{"formula": "monoclinic HfO2", "case": "+5.4% shear strain between [001] and [010]", "xc": "PBE0@PBE", "calculated band gap [eV]": 6.65, "experiment": "unstrained HfO2 (monoclinic, P21/c): band gap 5.7 eV"}
{"formula": "SnBiSbSe4", "sg": "R3m, rhombohedral", "xc": "r2SCAN+rVV10", "calculated band gap [eV]": 0.00}